DFT results

Compound & Symmetry & Case & Theory & Remark & Result \\
\hline
NaAgCl2 & P4/mmm & periodic 1/1 multilayer & GGA-PBE & - & θ_D from the mean sound velocity 211.8 K \\
Yb2RbTlS2Se2 & R3m & periodic 1/1 multilayer & GGA-PBEsol & doubtful & formation energy from the elements -1.38 eV/atom \\
InSe & - & sheet, two layers, turned 180°, Se over Se & r²SCAN & - & ionisation energy 6.02 eV \\
ordered ZnS0.5Te0.25Se0.25 & P-4m2 & periodic 3/3 multilayer & GGA-PBEsol & - & electron effective mass m* 0.13 m0 \\
AsSbSe2Te & - & sheet, two layers, turned 180°, Se over As & DFT-LDA & doubtful & ionisation energy 5.32 eV \\
ordered BeBr1.5Cl0.5 & Cm & - & rev-vdW-DF2 & - & formation energy from the elements -1.33 eV/atom \\
Y3SiGeF & Pmm2 & periodic 1/1 multilayer & GGA-PBEsol & - & calculated E_gap 0.00 eV \\
Cd2AsI & - & isolated sheet & PBE+D3(BJ) & - & formation energy from the elements -0.19 eV/atom \\
Co4NiPtCu2 & P2/m & periodic 1/1 multilayer & DFT-LDA & - & magnetization M 0.91 μB/atom \\
ordered Hf0.5Zr1.5CN & Pmm2 & periodic 2/2 multilayer & r²SCAN & - & formation energy from the elements -1.59 eV/atom \\
Ag2CoSn & Pm & - & DFT-LDA & - & electronic density of states near the Fermi level (within about 0.4 eV) 0.809 states/eV per atom; spin polarization P close to the Fermi level -52.68 %; maximum atom-resolved spin moment 1.253 μ_B \\
silver gallium oxide (AgGaO2) & P3m1 & - & GGA-PBE & doubtful & electronic density of states near the Fermi level (within about 0.4 eV) 0.172 states/eV per atom \\
YNbO4 & P2/c & - & GGA-PBEsol & - & formation energy from the elements -3.30 eV/atom \\
tantalum disulfide (TaS2) & - & isolated sheet & MS2 & doubtful: it includes the strain energy of another functional's geometry & formation energy from the elements -1.10 eV/atom \\
AgAuY2O4 & P-6m2 & - & GGA-PBEsol & - & formation energy from the elements -2.29 eV/atom \\
Sb2SeTe2 & - & sheet, two layers, turned 180°, Se over Sb & PBE+D3(BJ) & doubtful & electron affinity 4.05 eV \\
BiSbSTe2 & - & isolated sheet, parallel bilayer, Te-on-Sb stacking & PBE+D3(BJ) & - & bilayer E_bind per unit area 0.352 J m-2 \\
Rb4KNaAu2O2 & P4/mmm & 1 + 1 superlattice & GGA-PBEsol & - & bulk modulus K 20 GPa \\
In6As4SbP & P3m1 & periodic 1/1 multilayer & GGA-PBE & - & calculated E_gap 0.00 eV \\
InScGaAlO6 & R3 & periodic 2/2 multilayer & DFT-LDA & - & formation energy from the elements -2.85 eV/atom \\
ordered NiPdSi0.5Ge1.5 & Pm & periodic 1/1 multilayer & PET-OMat-S (machine-learned potential) & - & formation energy from the elements -0.38 eV/atom \\
Au2CuIn & Pmmm & - & MACE-MPA-0 (machine-learned potential) & - & V/N 17.5 Å³ per atom \\
Ti2V2Si3Pd & Pmmm & - & GGA-PBEsol & - & electronic density of states near the Fermi level (within about 0.4 eV) 0.715 states/eV per atom \\
ordered GeS0.5Se0.5 & Cm & - & LAK & doubtful & electron effective mass m* 0.27 m0 \\
ordered IrNiGe0.5Si1.5 & Pm & - & PET-OMat-S (machine-learned potential) & - & V/N 13.7 Å³ per atom \\
ordered Hg0.5Mg0.25Zn0.25S & P3m1 & periodic 1/1 multilayer & PET-OMat-S (machine-learned potential) & - & V/N 24.2 Å³ per atom \\
rock-salt SrS & Fm-3m & - & AM05 & - & hole eff. mass (directional harmonic avg.) 0.520 m0 \\
Y3AlC & Pm-3m & - & SevenNet-l3i5 (machine-learned potential) & - & formation energy from the elements -0.46 eV/atom \\
tin disulfide (SnS2) & - & isolated sheet & DFT-LDA & - & electron affinity 5.41 eV \\
ordered InGa0.5Al0.5O3 & R3 & - & GGA-PBE & - & hole eff. mass (directional harmonic avg.) 1.761 m0 \\
ScNbRuFe & P4mm & - & r²SCAN & - & magnetization M 0.07 μB/atom \\
Sr2BiTaO6 & Amm2 & - & MACE-MPA-0 (machine-learned potential) & - & formation energy from the elements -2.61 eV/atom \\